DFT results

According to LDA, TaSn3TeS5Se2 (Pm) (remark: doubtful: it includes the strain energy of another functional's geometry) has a formation energy per atom of -0.49 eV per atom.
According to r²SCAN, Si at the As position (next to 2 Hf, 4 Pd and 1 Ti) in hafnium titanium palladium arsenide (Hf2TiPd4As4) (Pm) (1 out of 16) has a substitutional energy of 0.50 eV.
According to rigid-ion Morse (force field), MgZnSnO4 (Imma) has a shear modulus (VRH average) of 64.38 GPa, a Young's modulus E in the Hill approximation of 168.4 GPa, a VRH Poisson's ratio of 0.308, a polycrystalline longitudinal sound velocity of 6.414 km/s, a v_t (polycrystal) of 3.379 km/s and a Debye temperature derived from elastic moduli of 498.9 K.
At the PBEsol level, a (100) slab of titanium niobium vanadium oxide (Ti2NbVO8) (Imm2) (9.8 Å thick) shows a total magnetic moment per atom of 0.16 μ_B/atom.
According to PBEsol, ruthenium chromium oxide (RuCrO4) (Cmmm) has an average volume per atom of 9.8 Å3/atom.
According to rVV10, Pb substituting for Bi (site 1 of 4) in BiBr (P-1) (1 in 16) has a substitutional energy of -0.06 eV.
According to r2SCAN+SOC, strontium magnesium tin silicide (SrMg2SnSi) (I4mm) has an electronic density of states near the Fermi level (within about 0.4 eV) of 0.300 states/eV per atom.
According to PBEsol, the Mg-Sc-Co compound Mg2Sc2Co (I4/mmm) has a unit-cell edge length a of 3.114 angstrom, a length of lattice vector c of 20.16 angstrom, a density ρ of 3.354 g/cc, a mean distance to the closest neighbouring atom of 2.845 angstrom and a Co–neighbour distance averaged over the 8 closest atoms of 2.666 angstrom.
At the PBEsol level, Ir at the Pt position in Cu3Au-type PtNi3 (1 out of 8) shows a substitutional energy of 0.42 eV.
At the r²SCAN level, a (100) slab of Sr-Mg-Pt-In compound SrMg2PtIn (I4mm) (8.7 Å thick) shows a mean distance to the closest neighbouring atom of 2.759 angstrom, a vertical distance between the film's topmost and bottommost nuclei of 7.008 angstrom and a smallest interatomic separation of 2.595 angstrom.
At the HSE12 level, the Co-Pt-Ni compound CoPt4Ni4 (I4/mmm) (remark: doubtful: the cells may be in different spin or electronic states, so their differences needn't come from the stated change) shows an electronic density of states near the Fermi level (within about 0.4 eV) of 0.366 states/eV per atom and a spin polarization P close to the Fermi level of -21.79 %.
According to MGGAC, CuMoO4 (Cmcm) has a largest on-site spin moment of 0.738 Bohr magnetons.